DFT results

Within r2SCAN, an O atom (bonded to 2 In and 2 Zn; 1.81 Å from the defect) at interstitial H (charge +1; as a hydroxyl; nearest metals Zn at 2.3 Å, Zn at 2.5 Å, In at 2.5 Å, In at 2.6 Å and In at 2.8 Å) in amorphous-phase InGaZnO$_4$ (remark: such values missed their lab check; a learned potential made the glass) is found to have a ¹⁷O quadrupole coupling C_Q (eQV_zz/h) of -3.48 MHz and an EFG asymmetry parameter η of 0.41.
An O atom (bonded to 1 In and 2 Ga at 1.88 to 2.11 Å) in amorphous In-Ga-Zn oxide (In:Ga:Zn = 4:2:3) (defect-free, quenched sample 5) was studied in r2SCAN (remark: such values missed their lab check; a learned potential made the glass), where its ¹⁷O quadrupole coupling C_Q (eQV_zz/h) equals 4.56 MHz and its EFG asymmetry parameter η equals 0.66.
Within HSE06 on r²SCAN geometries, an O atom (bonded to 4 In; to 3 In and 1 Zn without the defect; 2.55 Å from the defect) at interstitial H (charge -1; as H on metal; nearest metals Zn at 1.7 Å, In at 2.1 Å, Ga at 2.2 Å, In at 3.2 Å and In at 3.7 Å) in amorphous indium gallium zinc oxide with an atomic ratio of In:Ga:Zn = 4:1:1 (remark: such values missed their lab check; a learned potential made the glass; usually not the lowest form at this charge; includes a lasting rearrangement of the glass) is found to have a ¹⁷O quadrupole coupling C_Q (eQV_zz/h) of 3.14 MHz.